GaAl₂(PO₄)₃ (C2) was studied in r2SCAN, where its bulk modulus divided by modulus of rigidity equals 1.15, its longitudinal wave speed cL equals 5.19 km s⁻¹, its transverse sound velocity equals 3.29 km s⁻¹, its mean sound velocity vm equals 3.62 km s⁻¹, its θD equals 460 K and its minimum lattice thermal conductivity equals 1.2 W/(m·K).
Within r2SCAN, V₂N (Pbcn) (remark: metallic, and in good metals electrons carry most of the heat) is found to have a bulk modulus divided by modulus of rigidity of 1.84, a longitudinal wave speed cL of 8.89 km s⁻¹, a transverse sound velocity of 4.99 km s⁻¹, a mean sound velocity vm of 5.55 km s⁻¹, a θD of 760 K and a minimum lattice thermal conductivity of 2.2 W/(m·K).
GaC₄N₂H₄Cl₃ (C2/c) was studied in r²SCAN+rVV10, where its bulk modulus divided by modulus of rigidity equals 2.17, its longitudinal wave speed cL equals 3.48 km s⁻¹, its transverse sound velocity equals 1.86 km s⁻¹, its mean sound velocity vm equals 2.07 km s⁻¹, its θD equals 257 K and its minimum lattice thermal conductivity equals 0.69 W/(m·K).
Zr₂AsPS₂ (Imm2) was studied in r2SCAN (remark: metallic, and in good metals electrons carry most of the heat), where its bulk modulus divided by modulus of rigidity equals 1.54, its longitudinal wave speed cL equals 6.39 km s⁻¹, its transverse sound velocity equals 3.77 km s⁻¹, its mean sound velocity vm equals 4.17 km s⁻¹, its θD equals 468 K and its minimum lattice thermal conductivity equals 1.1 W/(m·K).
Within r2SCAN, LaPd7As2 (I4/mmm) (remark: metallic, and in good metals electrons carry most of the heat) is found to have a bulk modulus divided by modulus of rigidity of 3.91, a longitudinal wave speed cL of 4.27 km s⁻¹, a transverse sound velocity of 1.87 km s⁻¹, a mean sound velocity vm of 2.11 km s⁻¹, a θD of 241 K and a minimum lattice thermal conductivity of 0.66 W/(m·K).
MoMnNi6 (P4/mmm) was studied in r2SCAN (remark: metallic, and in good metals electrons carry most of the heat), where its bulk modulus divided by modulus of rigidity equals 2.04, its longitudinal wave speed cL equals 6.23 km s⁻¹, its transverse sound velocity equals 3.39 km s⁻¹, its mean sound velocity vm equals 3.78 km s⁻¹, its θD equals 500 K and its minimum lattice thermal conductivity equals 1.4 W/(m·K).
Sc₄C₂TeS (P6̄m2) was studied in r2SCAN (remark: metallic, and in good metals electrons carry most of the heat), where its bulk modulus divided by modulus of rigidity equals 1.49, its longitudinal wave speed cL equals 7.09 km s⁻¹, its transverse sound velocity equals 4.22 km s⁻¹, its mean sound velocity vm equals 4.67 km s⁻¹, its θD equals 544 K and its minimum lattice thermal conductivity equals 1.3 W/(m·K).
Ag2ReCl6 (R-3) was studied in r²SCAN+rVV10, where its bulk modulus divided by modulus of rigidity equals 3.37, its longitudinal wave speed cL equals 2.80 km s⁻¹, its transverse sound velocity equals 1.29 km s⁻¹, its mean sound velocity vm equals 1.45 km s⁻¹, its θD equals 153 K and its minimum lattice thermal conductivity equals 0.38 W/(m·K).
Within r²SCAN+rVV10, C₁₀H₁₀CdCl₂N₂ (P2₁/c) is found to have a bulk modulus divided by modulus of rigidity of 2.69, a longitudinal wave speed cL of 3.31 km s⁻¹, a transverse sound velocity of 1.65 km s⁻¹, a mean sound velocity vm of 1.85 km s⁻¹, a θD of 246 K and a minimum lattice thermal conductivity of 0.73 W/(m·K).
Within r2SCAN, Y6NS5 (C2/m) (remark: metallic, and in good metals electrons carry most of the heat) is found to have a bulk modulus divided by modulus of rigidity of 1.61, a longitudinal wave speed cL of 6.15 km s⁻¹, a transverse sound velocity of 3.59 km s⁻¹, a mean sound velocity vm of 3.98 km s⁻¹, a θD of 436 K and a minimum lattice thermal conductivity of 1.0 W/(m·K).
Within r2SCAN, Ca₃Pd₃Ge₂ (Pnma) (remark: metallic, and in good metals electrons carry most of the heat) is found to have a bulk modulus divided by modulus of rigidity of 2.56, a longitudinal wave speed cL of 4.22 km s⁻¹, a transverse sound velocity of 2.14 km s⁻¹, a mean sound velocity vm of 2.40 km s⁻¹, a θD of 258 K and a minimum lattice thermal conductivity of 0.62 W/(m·K).
Within r2SCAN, La12Cu6O25 (C2) is found to have a bulk modulus divided by modulus of rigidity of 2.21, a longitudinal wave speed cL of 5.73 km s⁻¹, a transverse sound velocity of 3.04 km s⁻¹, a mean sound velocity vm of 3.40 km s⁻¹, a θD of 427 K and a minimum lattice thermal conductivity of 1.2 W/(m·K).
Pd₇SbTe₂ (I4/mmm) was studied in r2SCAN (remark: metallic, and in good metals electrons carry most of the heat), where its bulk modulus divided by modulus of rigidity equals 5.66, its longitudinal wave speed cL equals 3.93 km s⁻¹, its transverse sound velocity equals 1.48 km s⁻¹, its mean sound velocity vm equals 1.68 km s⁻¹, its θD equals 190 K and its minimum lattice thermal conductivity equals 0.55 W/(m·K).
Within r²SCAN+U, Mn₂WO₅ (C2/c) is found to have a bulk modulus divided by modulus of rigidity of 2.97, a longitudinal wave speed cL of 5.73 km s⁻¹, a transverse sound velocity of 2.76 km s⁻¹, a mean sound velocity vm of 3.10 km s⁻¹, a θD of 405 K and a minimum lattice thermal conductivity of 1.2 W/(m·K).
Sc2Ni7 (P63/mmc) was studied in r2SCAN (remark: metallic, and in good metals electrons carry most of the heat), where its bulk modulus divided by modulus of rigidity equals 2.24, its longitudinal wave speed cL equals 6.12 km s⁻¹, its transverse sound velocity equals 3.24 km s⁻¹, its mean sound velocity vm equals 3.62 km s⁻¹, its θD equals 462 K and its minimum lattice thermal conductivity equals 1.3 W/(m·K).
Ru₂Si (C2/m) was studied in r2SCAN (remark: metallic, and in good metals electrons carry most of the heat), where its bulk modulus divided by modulus of rigidity equals 1.94, its longitudinal wave speed cL equals 6.99 km s⁻¹, its transverse sound velocity equals 3.86 km s⁻¹, its mean sound velocity vm equals 4.30 km s⁻¹, its θD equals 546 K and its minimum lattice thermal conductivity equals 1.5 W/(m·K).